DFT results

compound & symmetry & system & theory & remark & result & experimental value \\
\hline
Na2B2O3(OH)2 & P2/c & - & HSE & - & volume per atom 10.0 Å3/atom & - \\
beta-gallium(II) sulfide & P6_3/mmc & - & r2SCAN+rVV10 & - & ρ_calc 3.91 g/cm^3; formation energy ΔE_cp relative to the most competing phases -92 meV atom⁻¹; cohesive energy per atom 3.83 eV per atom & density = 3.86 g/cm³ (298 K) \\
LiCd2BrCl4 & R3m & - & r2SCAN+D4 & - & volume per atom 25.1 Å3/atom & - \\
Cu9P & Cmmm & - & r²SCAN & - & ρ_calc 8.65 g/cm^3; cohesive energy per atom 3.84 eV per atom; N(E_F) 0.304 per eV per atom & - \\
WFeP & Pnma & - & r²SCAN & - & theoretical band-gap energy 0.00 eV & - \\
LuTe (lutetium monotelluride) & P-6m2 & - & r²SCAN & the magnetic order is undecided & largest atomic magnetic moment 0.28 μB; μ_0M_s 0.17 T; Fermi-level spin polarization magnitude 32 %; energy by which FM order is favored over the best competing order 0.5 meV per magnetic atom & - \\
Ga9H2Sb7Te2 & Amm2 & - & r2SCAN+D4 & - & volume per atom 27.4 Å3/atom & - \\
K2Si2O5 (potassium disilicate) & C2/c & - & HSE & - & theoretical band-gap energy 5.96 eV & - \\
PbICl & P4/nmm & - & r2SCAN, of the electrons alone, at long wavelengths & - & birefringence 0.098; index of refraction (n) 2.570 & - \\
Na5O12P3Si & R32 & - & GGA-PBEsol & - & magnetization M 0.00 μB per atom & - \\
CaCl2 (calcium chloride) & Fm-3m & - & HSE & - & theoretical band-gap energy 6.27 eV & CaCl2 (Pnnm): band gap = 10.5 eV (single crystal, XPS and quantum yield) \\
γ-glycine (Gly) & - & - & r2SCAN+D4 & - & V_zz(N) 2.65 10²¹ V/m²; EFG asymmetry parameter η at N 0.35; ¹⁴N NQR frequency ν_+ 1.099 MHz & - \\
Cs2N4NiO12 & P-1 & - & r2SCAN+U, an upper bound & - & E_nonpolar − E_polar 0.0 meV atom⁻¹; polarization switching barrier 0.0 meV atom⁻¹ & - \\
CaPd2In & Fm-3m & wavelength: 633, thickness: 10 & PBE, from the optical spectrum & - & Drude plasma frequency 6.65 eV & - \\
H2O2 (hydrogen peroxide) & P4_12_12 & - & HSE & - & theoretical band-gap energy 7.31 eV & - \\
FLiMoO3 & C2/m & - & HSE & - & theoretical direct band gap 4.94 eV; ρ_calc 3.67 g/cm^3; formation energy ΔE_cp relative to the most competing phases 7 meV atom⁻¹ & - \\